Simulation summary

* Si: silicon with 2 O and 1 Si added, structure 555e7c: PBEsol energy relative to the initial configuration -0.48 eV
* MoS2: monolayer MoS2 with 3 Mo removed, structure 05e8a1: r2SCAN energy relative to the initial configuration -0.25 eV
* defective HfO$_2$ (monoclinic, atoms added: 1 O + 4 H, charge state: +2, structure ID 553718): PBEsol energy relative to the initial configuration -0.28 eV
* SiC: 4H-SiC with 2 N and 1 H added, and 3 C removed, in charge state +1, structure 9d64c2: r2SCAN energy relative to the initial configuration -2.66 eV